Computed values

Compound, System, Method, Remark, Result
"near-interface V_O, SiO2 on the polar faces of GaN", "depth 4.4 Å in a-SiO2 from interface 1 with the Ga face (0001) of GaN, site with 2 Si neighbours", HSE06, one site in one model; one charge is only metastable; the defect moves or rebonds away from this site; a nearby site is lower; a lower state of another sort isn't counted; not converged with the cell's size; this method missed its lab check; includes rebonding, vertical charge transition level above the GaN VBM (charge +1 → +2) 0.72 eV; ΔQ between the relaxed geometries of charge states +2 and +1 17.9 amu^½ Å
Ga vacancy near the interface of Al2O3 on GaN(0001), "GaN side of interface 1, the Ga-face (0001) of GaN facing Al2O3, 0.8 Å in, 3 N and 1 O neighbours", HSE06, one site in one model; the defect moves or rebonds away from this site; includes a wider rearrangement of the stack; not converged with the cell's size; this method missed its lab check; includes rebonding, vertical charge transition level above the GaN VBM (charge +3 → +2) 3.11 eV; lattice relaxation energy following the vertical +3 → +2 transition 1.55 eV; vertical charge transition level above the GaN VBM (charge +2 → +3) 0.11 eV; lattice relaxation energy following the vertical +2 → +3 transition 1.45 eV; ΔQ between the relaxed geometries of charge states +3 and +2 3.8 amu^½ Å
interstitial H near the interface of Si3N4 on the polar faces of GaN, "5.4 Å into the GaN from interface 2, the N face, (000-1), of GaN against Si3N4, bonded to 1 Ga + 1 N at charge +1, bonded to 3 Ga at charge -1", HSE06, "one site in one model; a metastable level; the H stays a proton, with its electrons on the stack's own atoms; this method missed its lab check; includes rebonding", vertical charge transition level above the GaN VBM (charge -1 → 0) 0.99 eV; lattice relaxation energy following the vertical -1 → 0 transition 1.04 eV; ΔQ between the relaxed geometries of charge states 0 and -1 5.8 amu^½ Å